Calculated properties

compound	symmetry	case	theory	remark	result
hcp Mg	-	neutral interstitial nitrogen atom (N_i), 36-atom host supercell	r2SCAN+rVV10	-	N(E) within ~0.4 eV of E_F 0.355 states/eV per atom
NdBi2O4Br	P4/mmm	Pb substituting for Bi, 1 in 8	DFT (PBEsol)	-	N(E) within ~0.4 eV of E_F 0.608 states/eV per atom; spin polarisation of the electronic states near the Fermi level 99.51 %; total spin magnetic moment of the cell 10.99 μ_B; largest local spin magnetic moment μ_spin 2.652 μ_B
TaNbCo4	F-43m	Mn substituting for Co, 1 in 16	DFT (PBE)	-	N(E) within ~0.4 eV of E_F 1.476 states/eV per atom; spin polarisation of the electronic states near the Fermi level -7.67 %; largest local spin magnetic moment μ_spin 1.706 μ_B
HfZr3C3N	R3m	-	DFT (r2SCAN)	-	N(E) within ~0.4 eV of E_F 0.163 states/eV per atom
TaMoSSe3	P3m1, trigonal	-	PBE+D3(BJ)	-	N(E) within ~0.4 eV of E_F 0.358 states/eV per atom
Si4GeSn3	Cm, monoclinic	arsenic-on-germanium substitution (As_Ge), 1-in-4 replacement	rVV10	-	N(E) within ~0.4 eV of E_F 0.137 states/eV per atom
NbW3Se8	P-6m2	-	rVV10	-	N(E) within ~0.4 eV of E_F 0.260 states/eV per atom
ZrN	I4/mmm, tetragonal	carbon-on-nitrogen substitution (C_N), 6.25% C-doped, under -3% (001) epitaxial strain	DFT (PBE)	-	N(E) within ~0.4 eV of E_F 0.303 states/eV per atom
Hf2SSe2Te	P3m1, trigonal	neutral hafnium interstitial (Hf_i), 24-atom host supercell	DFT-LDA	-	N(E) within ~0.4 eV of E_F 0.335 states/eV per atom
HfNbSnS6	P3m1, trigonal	-	DFT-LDA	-	N(E) within ~0.4 eV of E_F 0.248 states/eV per atom
Nb5CN4	I4/m, tetragonal	neutral niobium vacancy defect (v_Nb) (next to 1 C and 5 N), 30-atom host supercell	DFT (r2SCAN)	-	N(E) within ~0.4 eV of E_F 0.323 states/eV per atom
δ-MoN	P63mc	O substituting for N (site 2 of 2), 1 in 16	DFT (PBE)	-	N(E) within ~0.4 eV of E_F 0.387 states/eV per atom
NbVC	P3m1, trigonal	neutral niobium vacancy defect (Va_Nb), 27-atom host supercell	DFT (PBEsol)	-	N(E) within ~0.4 eV of E_F 0.646 states/eV per atom
Zr2Rh	I4/mcm	-	r2SCAN+D3(BJ)+SOC	-	N(E) within ~0.4 eV of E_F 1.183 states/eV per atom
MoRuN2	P6_3/mmc, hexagonal	-	DFT-LDA	-	N(E) within ~0.4 eV of E_F 0.733 states/eV per atom
Si7C	P-43m	-	DFT (PBEsol)	-	N(E) within ~0.4 eV of E_F 0.102 states/eV per atom; Hill shear modulus 69.73 GPa; aggregate Young's modulus Y (VRH) 172.8 GPa; ΔH_mix from the Fd-3m end members Si and C 172.0 meV/atom; Poisson's ratio (Voigt–Reuss–Hill average) 0.239; calculated Vickers hardness (empirical relation) 10.53 GPa
HfZrC2	P4/mmm, tetragonal	phosphorus-on-carbon substitution (P_C) (next to 2 Hf and 4 Zr), 1-in-16 replacement	WC	-	N(E) within ~0.4 eV of E_F 0.167 states/eV per atom
Ti8C5	R-3m, rhombohedral	oxygen-on-carbon substitution (O_C) (site 3 of 3), 1-in-10 replacement	DFT (r2SCAN)	-	N(E) within ~0.4 eV of E_F 0.454 states/eV per atom
Si3CGe2	P3m1, trigonal	-	DFT-LDA	-	N(E) within ~0.4 eV of E_F 0.141 states/eV per atom
CoBi	P6_3/mmc, hexagonal	neutral bismuth vacancy defect (v_Bi), 32-atom host supercell	DFT (PBEsol)	-	N(E) within ~0.4 eV of E_F 1.132 states/eV per atom
CoRu	P4/mmm, tetragonal	-	DFT (r2SCAN)	-	N(E) within ~0.4 eV of E_F 1.274 states/eV per atom; spin polarisation of the electronic states near the Fermi level -15.77 %; largest local spin magnetic moment μ_spin 1.403 μ_B
MgIrAl2	Fm-3m	Ag substituting for Mg, 1 in 8	LAK	-	N(E) within ~0.4 eV of E_F 0.250 states/eV per atom
B1 NbC	-	tantalum-on-niobium substitution (Ta_Nb), 1-in-16 replacement	rev-vdW-DF2	-	N(E) within ~0.4 eV of E_F 0.365 states/eV per atom
Mo3ReS8	Pmm2, orthorhombic	chlorine-on-sulfur substitution (Cl_S) (site 1 of 4), 12.5% Cl doping	DFT-LDA	-	N(E) within ~0.4 eV of E_F 0.433 states/eV per atom
Ge2Si2C	Cm, monoclinic	antimony-on-germanium substitution (Sb_Ge) (next to 4 Ge), 1-in-12 replacement	DFT (PBE)	-	N(E) within ~0.4 eV of E_F 0.195 states/eV per atom
Ta3SiC4	P-43m, cubic	gallium-on-tantalum substitution (Ga_Ta), 16.7% Ga doping	r2SCAN+rVV10	doubtful: the average over energy may be far from the value at the Fermi level itself, and can even change the other way	N(E) within ~0.4 eV of E_F 0.438 states/eV per atom
R8 Ge	-	neutral interstitial carbon atom (C_i), 32-atom host supercell	DFT (PBE)	-	N(E) within ~0.4 eV of E_F 0.199 states/eV per atom
orthorhombic PdGe	-	(010) facet, 3.6 Å thick layer	DFT (PBEsol)	-	N(E) within ~0.4 eV of E_F 0.521 states/eV per atom
Sn2SiGe3	P3m1	In substituting for Sn (site 2 of 2), 12.5% In	DFT-LDA	-	N(E) within ~0.4 eV of E_F 0.119 states/eV per atom
Fe5Co	P-3m1	Cu substituting for Fe (site 3 of 3), under -0.8% of biaxial strain in the (0001) plane ({111} on the underlying cubic axes), 20% Cu	DFT (r2SCAN)	-	N(E) within ~0.4 eV of E_F 0.770 states/eV per atom; spin polarisation of the electronic states near the Fermi level -65.22 %; total spin magnetic moment of the cell 12.62 μ_B; largest local spin magnetic moment μ_spin 2.789 μ_B
ScBS3	I-4m2, tetragonal	beryllium-on-boron substitution (Be_B), 1-in-5 replacement	DFT-LDA	doubtful	N(E) within ~0.4 eV of E_F 0.296 states/eV per atom
HfReSi	P-62m, hexagonal	gallium-on-silicon substitution (Ga_Si) (9-fold site), 11.1% Ga doping	DFT (PBEsol)	-	N(E) within ~0.4 eV of E_F 0.369 states/eV per atom